## isolated neutral Al–Sc atom pair, lowest state found, V(r)/(Z_1Z_2e²/4πε_0r)
scalar-relativistic r²SCAN results
remark: not checked against measurements
screening function of the repulsive pair potential at 0.15 Å: 0.369
screening function of the repulsive pair potential at 0.2 Å: 0.282
screening function of the repulsive pair potential at 0.25 Å: 0.222
screening function of the repulsive pair potential at 0.3 Å: 0.182
screening function of the repulsive pair potential at 0.35 Å: 0.151
screening function of the repulsive pair potential at 0.4 Å: 0.122

## isolated neutral C–Sb atom pair, lowest state found, V(r)/(Z_1Z_2e²/4πε_0r)
scalar-relativistic r²SCAN results
remark: not checked against measurements
screening function of the repulsive pair potential at 0.5 Å: 0.0751
screening function of the repulsive pair potential at 0.6 Å: 0.0512
screening function of the repulsive pair potential at 0.7 Å: 0.0352
screening function of the repulsive pair potential at 0.8 Å: 0.0247
screening function of the repulsive pair potential at 0.9 Å: 0.0177
screening function of the repulsive pair potential at 1 Å: 0.0125